optB88-vdW predicts that CsMgAgS2 (space group #67) has a formation energy of -1.22 eV per atom.
hybrid DFT (HSE06) predicts that a (001) slab of TlCO2H (space group #52) (5.8 Å thin film) has an electron affinity of 3.14 eV.
PET-OMat-S (machine-learned potential) predicts that ZnInAsTe (space group #160) (remark: without LO-TO splitting) has a highest zone-center phonon of 213 cm⁻¹.
GW (G0W0@PBEsol) gives Os4SiGe3 (space group #146) a calculated band gap of 0.68 eV.
r2SCAN+rVV10 gives the (100) surface of Pd8Cu2In (space group C2/m) (13.2 Å film) a work function of 4.84 eV.
rev-vdW-DF2 predicts that PtNi3Al4 (space group #139) has a density of states within about 0.4 eV of the Fermi level of 0.438 states/eV per atom.
hybrid DFT (HSE06) predicts that LaCo2SiP (space group #107) has a density of states within about 0.4 eV of the Fermi level of 0.352 states/eV per atom, a spin polarisation near the Fermi level of -7.50 % and a largest spin moment on one atom of 1.186 μB.
AM05 predicts that a neutral S-on-Te antisite (site 1 of 6) in Cd5Zn2STe6 (space group P1) (28-atom cell, from the pure elements) (remark: doubtful: it includes the strain energy of another functional's geometry) has a formation energy of -0.46 eV.
DFT (r2SCAN) gives the (010) surface of Ir2Si (space group Pnma) (4.0 Å film) a mean distance to the nearest neighbour of 2.408 Å, a distance between the film's outermost nuclei of 2.050 Å and a shortest distance between two atoms of 2.400 Å.
DFT-LDA predicts that V8N (space group #136) (remark: doubtful: it includes the strain energy of another functional's geometry) has a formation energy of -0.47 eV per atom.
hybrid DFT (HSE06) predicts that FeCo6Pd (space group #156) (remark: doubtful: the run may have ended in a false, metastable or unconverged electronic or spin state) has a magnetic moment of 1.84 μB per atom.
DFT (r2SCAN) gives BaCaGa6SiGe (space group #38) a density of states within about 0.4 eV of the Fermi level of 0.229 states/eV per atom and an energy of mixing from Ba2Ga6SiGe and Ca2Ga6SiGe in the Amm2 structure of 9.511 meV/atom.
DFT-LDA gives Mn5Fe (space group #65) a magnetic moment of 0.00 μB per atom.
DFT (PBEsol) gives a neutral Pd vacancy defect (11-fold site) in YPd5Si (space group #123) (vs. pure elements, 28 atoms/cell) a formation energy of 2.00 eV.
DFT (r2SCAN) predicts that the (100) surface of Au3Ag (space group I4/mmm) (6.1 Å film) (remark: doubtful) has a work function of 4.86 eV.
r2SCAN+rVV10 predicts that a (001) slab of ScTi3 (space group #63) (9.3 Å thin film) (remark: doubtful: it includes the strain energy of another functional's geometry) has a surface energy of 1.98 J/m².
optB88-vdW gives a Cd dopant on an Au site in ZrAu2Ga (space group #225) (1 of 16 replaced) a density of states within about 0.4 eV of the Fermi level of 0.415 states/eV per atom.
SOGGA gives a neutral Ba vacancy defect (site 2 of 3) in Ba4Bi2O (space group #11) (vs. pure elements, 28 atoms/cell) (remark: doubtful: it includes the strain energy of another functional's geometry) a formation energy of 3.13 eV.
DFT (PBEsol) gives a Ti dopant on a Hf site (next to 4 C and 1 N) in Hf8C4N3 (space group #12) (1 of 16 replaced) a density of states within about 0.4 eV of the Fermi level of 0.252 states/eV per atom.
v2-sregTM gives a (110) slab of MgAuSb (space group #216) (11.4 Å thin film) a work function of 4.23 eV.
PBEsol+D3(BJ) predicts that In substituting for Ga in GaAl5 (space group P-6m2) (1 in 4) has a density of states within about 0.4 eV of the Fermi level of 0.385 states/eV per atom.
hybrid DFT (HSE06) gives a (100) slab of Zr5Ni2 (space group #15) (7.6 Å thin film) a density of states within about 0.2 eV of the Fermi level of 0.465 states/eV per atom.
r2SCAN+SOC predicts that a (110) slab of TiTaMo2 (space group #99) (6.7 Å thin film) has a density of states within about 0.2 eV of the Fermi level of 1.196 states/eV per atom.
DFT (r2SCAN) gives Y3NbFe8 (space group #8) a density of states within about 0.4 eV of the Fermi level of 0.574 states/eV per atom, a spin polarisation near the Fermi level of -27.94 % and a largest spin moment on one atom of 2.563 μB.